Simulation summary

## triclinic Na₂Zn₁₁Mo₁₂O₄₈ in #1
r2SCAN+U results
modulus of rigidity (G): 24 GPa
elastic modulus: 64 GPa

## monoclinic CeMnSn in #12
DFT-r2SCAN results
modulus of rigidity (G): 46 GPa
elastic modulus: 113 GPa